First-principles data

| Crystal | Symmetry | Case | Method | Remark | Result |
|---|---|---|---|---|---|
| CuAgAuY3Mg3 | P3, trigonal | neutral Au-on-Y antisite, 27-atom supercell, referenced to the pure elements | MACE-MPA-0 (machine-learned potential) | - | defect formation energy 0.79 eV |
| Hg3Zn5S8 | Pm | neutral Hg vacancy (site 1 of 3), 32-atom cell | r2SCAN+D3(BJ) | doubtful: the moment doesn't fit the electron count, so bands are partly filled on this k-mesh | calculated widest gap near the Fermi level 1.246 eV; calculated gap between filled and empty levels 0.000 eV |
| ZrFeSb | P63mc | (11-20) surface, 8.6 Å film | r²SCAN | - | density of states within about 0.2 eV of the Fermi level 0.606 states/eV per atom; spin polarisation near the Fermi level -10.44 %; largest spin moment on one atom 2.818 μB |
| Ir5MoTi4(110) surface | P4/mmm, tetragonal | film thickness 6.1 Å | PBEsol | - | density of states within about 0.2 eV of the Fermi level 0.995 states/eV per atom |
| LaHCl2 | R3m, rhombohedral | neutral interstitial La, supercell of 28 atoms | r2SCAN+D3(BJ) | - | net spin moment of the cell 3 μB |
| B5As3Sb2 | C2, monoclinic | - | r²SCAN | - | lattice constant a 11.09 Å; lattice constant b 4.971 Å; lattice constant c 7.846 Å; density 5.655 g/cm³; mean distance to the nearest neighbour 2.113 Å; β of the conventional cell 134.8 ° |
| Zn2SrK2S4 | C2/m, monoclinic | - | r²SCAN | - | calculated band gap 2.65 eV |
| Pt2TiSe3Te3 | P3m1, trigonal | neutral Pt vacancy (next to 3 Se and 3 Te), supercell of 36 atoms | r2SCAN+D3(BJ)-ATM | - | spin polarisation near the Fermi level 22.36 %; net spin moment of the cell 0.952 μB |
| TiTa4C5 | R-3m, rhombohedral | - | N12 | - | density of states within about 0.4 eV of the Fermi level 0.314 states/eV per atom |
| TaCr2 | Fd-3m | Re substituting for Ta, 1 in 8 | TM | - | density of states within about 0.4 eV of the Fermi level 1.101 states/eV per atom |
| Rh2CaBa3O9 | P-3m1, trigonal | F substituting for O (next to 1 Rh), 1-in-18 replacement | PBEsol | - | density of states within about 0.4 eV of the Fermi level 0.482 states/eV per atom; spin polarisation near the Fermi level -29.86 %; net spin moment of the cell 6.952 μB; largest spin moment on one atom 0.883 μB |
| AgMgSe2O6 | C2/m, monoclinic | Sb substituting for Se, 1-in-6 replacement | mBEEF | doubtful: the average over energy may be far from the value at the Fermi level itself, and can even change the other way | density of states within about 0.4 eV of the Fermi level 0.287 states/eV per atom |